DFT results

RuRhGaGe [F-43m] | r²SCAN | formation energy -0.43 eV atom⁻¹
monoclinic TaMnSrO5 [C2/c, monoclinic] | r2SCAN+U | formation energy -2.89 eV atom⁻¹
monoclinic Ga4Pd7Y3 [C2/m, monoclinic] | r²SCAN | formation energy -0.89 eV atom⁻¹
orthorhombic In2Sr8Si [Immm, orthorhombic] | r²SCAN | formation energy -0.28 eV atom⁻¹
tetragonal Ga4Cu3RuCa2 [P-4m2, tetragonal] | r²SCAN | formation energy -0.36 eV atom⁻¹
rhombohedral Sc8NSe3S3 [R-3m, rhombohedral] | r²SCAN | formation energy -1.81 eV atom⁻¹
full-Heusler InHfRh2 | r²SCAN | formation energy -0.85 eV atom⁻¹
Tm2Ge2O7 [P41212] | r²SCAN | formation energy -2.90 eV atom⁻¹
rhombohedral AlPt2Ba2 [R-3m, rhombohedral] | r2SCAN+rVV10 | formation energy -0.81 eV atom⁻¹
rhombohedral In2LaRbCl6 [R3, rhombohedral] | r2SCAN+rVV10 | formation energy -1.94 eV atom⁻¹
LaScNi2As2 [P-3m1] | r²SCAN | formation energy -1.11 eV atom⁻¹
orthorhombic Ga4IrCoSc2 [Amm2, orthorhombic] | r²SCAN | formation energy -0.64 eV atom⁻¹
monoclinic AgSeO3 [P21/m, monoclinic] | r2SCAN+rVV10 | formation energy -0.49 eV atom⁻¹
cubic CrKFr2Cl6 [Fm-3m, cubic] | r2SCAN+U+rVV10 | formation energy -1.98 eV atom⁻¹
orthorhombic Be6Ir5Li [Immm, orthorhombic] | r²SCAN | formation energy -0.55 eV atom⁻¹
ScTiTaO6 [P42nm] | r²SCAN | formation energy -3.40 eV atom⁻¹
monoclinic UGa2PbCl8 [P2/m, monoclinic] | r2SCAN+rVV10 | formation energy -1.48 eV atom⁻¹
monoclinic Mn2CuO5 [Cc, monoclinic] | r2SCAN+U | formation energy -1.53 eV atom⁻¹
rhombohedral ordered Sc2Mg0.5Zn0.5Ir [R-3m, rhombohedral] | r²SCAN | formation energy -0.70 eV atom⁻¹
cubic AlIrCoZr [F-43m, cubic] | r²SCAN | formation energy -0.81 eV atom⁻¹
tetragonal CuBa2H5 [I4mm, tetragonal] | r²SCAN | formation energy -0.44 eV atom⁻¹
RbScO2 [P63/mmc] | r²SCAN | formation energy -2.94 eV atom⁻¹
Mn2Pd3In [Cmmm] | r²SCAN | formation energy -0.53 eV atom⁻¹
orthorhombic Sn3Co2Zr3 [Cmcm, orthorhombic] | r²SCAN | formation energy -0.40 eV atom⁻¹